O interstitial near the SiO$_{2}$/Si$_{3}$N$_{4}$ interface (on the a-Si$_{3}$N$_{4}$ side, 1.4 Å from interface 2, bonds to Si: 2 at charge +2, 2 at charge -2) was studied in TASK (remark: one site in one model; the glass itself may hold the carrier; its depth differs with its charge; the same calculation in HSE06 missed its lab check), where its Fermi level above the amorphous Si$_{3}$N$_{4}$ VBM at which charge states 0 and -2 have equal formation energy equals 0.42 eV.